DFT results

## ordered ZnS₀.₅Se₀.₅(11-20) (P3m1), 3.9 Å film
HSE06@PBE results
VBM depth below vacuum: 6.91 eV